Compound & System & Functional & Remark & Result \\
\hline
the aqueous cleavage of the Ge-Si bond of Ge(OH)2F-SiH3 (a cluster model of SiGe) by water & 3 further explicit waters, in pure water, an alternative to the lowest path found, associative path & PBE0-D3(BJ)/SMD//B3LYP-D4 & this method missed its lab check; the vibrations don't confirm a saddle; ωB97M-V's barriers for Ge and SiGe are far above those from measured etch rates & ΔG‡(25 °C, largest rise from reactants or any earlier minimum) 177.8 kJ/mol \\
the aqueous cleavage of the Ta-O bond of TaO(OH)2-OTaO(OH)2 (a cluster model of Ta2O5) by acid hydrolysis with H3O⁺ & 2 further explicit waters, etchant at 1 mol/L, hydrolysis & r²SCAN-D4/SMD//B3LYP-D4 & this method missed its lab check; the metal has fewer neighbors than in many solids, so may react far more easily than its film; the metal may hold too few waters; ωB97M-V's barriers on metals are below measured ones; forms with a further bridge, which can be much lower, were left out & ΔG‡(25 °C, largest rise from reactants or any earlier minimum) 65.1 kJ/mol; per-bond log10 TST rate (rate in s⁻¹) for 1 M etchant at T = 25 °C 1.4 \\
aqueous oxidation of the Ge-H bond of GeH(GeH3)2-H (a cluster model of germanium) by H2O2 with NH3 & extra explicit H2O: 3, etchant: 1 M and preassociated, oxidation: single-step & r²SCAN-D4/SMD//B3LYP-D4 & this method missed its lab check; B3LYP-D4 and ωB97M-V disagree, so the saddle may be misplaced; ωB97M-V's barriers for Ge and SiGe are far above those from measured etch rates & ΔG‡(25 °C, largest rise from reactants or any earlier minimum) 91.6 kJ/mol; log₁₀(k_TST/s⁻¹) per bond (25 °C, [preassociated etchant] = 1 M) -3.3 \\
the aqueous oxidation of the Si-Ge bond of Si(GeH3)(OH)2-GeH3 (a cluster model of SiGe) by H2O2 with HF & 3 further explicit waters, etchant at 1 mol/L, its parts already together, multistep oxidation & r²SCAN-D4/SMD//B3LYP-D4 & this method missed its lab check; ωB97M-V's barriers for Ge and SiGe are far above those from measured etch rates & ΔG‡(25 °C, largest rise from reactants or any earlier minimum) 68.0 kJ/mol; log₁₀(k_TST/s⁻¹) per bond (25 °C, [preassociated etchant] = 1 M) 0.9 \\
aqueous reaction HfF3-OSi(OH)3 + HF (Hf–O cleavage, Hf silicate cluster model) & extra explicit waters: 3, etchant: 1 M, path: new group binds to the metal first & LC-ωPBE-D3(BJ)/SMD//B3LYP-D4 & this method missed its lab check; the metal has fewer neighbors than in many solids, so may react far more easily than its film; the metal may hold too few waters; ωB97M-V's barriers on metals are below measured ones; forms with a further bridge, which can be much lower, were left out & ΔG‡(25 °C, largest rise from reactants or any earlier minimum) 40.9 kJ/mol; per-bond log10 TST rate (rate in s⁻¹) for 1 M etchant at T = 25 °C 5.6 \\
aqueous cleavage of the Si-O bond of Si-OH at a corner of the cage Si4O6, whose other corners bear H (a cluster model of SiO2) by HF with H3O⁺ & 3 extra explicit H2O, [preassociated etchant] = 1 M, associative mechanism & ωB97M-V/C-PCM//B3LYP-D4 & this method missed its lab check & ΔG‡(25 °C, largest rise from reactants or any earlier minimum) 67.0 kJ/mol; log₁₀(k_TST/s⁻¹) per bond (25 °C, [preassociated etchant] = 1 M) 1.1 \\
aqueous cleavage of the Si-F bond of Si(OSiH3)3-F (a cluster model of fluorinated SiO2) by acid hydrolysis with H3O⁺ & 1 M etchant, 3 more waters treated explicitly, associative channel, distinct from the lowest-lying path found & ωB97M-V/C-PCM//B3LYP-D4 & this method missed its lab check; probably too high, as the hydronium must stay beside the bond & ΔG‡(25 °C, largest rise from reactants or any earlier minimum) 126.4 kJ/mol \\
F⁻ attack on an InF2(H2O)-OIn(OH)2(H2O) cluster representing In2O3 with In–O bond rupture in aqueous medium & extra explicit waters: 3, etchant: 1 M, path: new group binds to the metal first & LC-ωPBE-D3(BJ)/SMD//B3LYP-D4 & this method missed its lab check; the metal has fewer neighbors than in many solids, so may react far more easily than its film; the metal may hold too few waters; ωB97M-V's barriers on metals are below measured ones; forms with a further bridge, which can be much lower, were left out & ΔG‡(25 °C, largest rise from reactants or any earlier minimum) 51.8 kJ/mol; per-bond log10 TST rate (rate in s⁻¹) for 1 M etchant at T = 25 °C 3.7 \\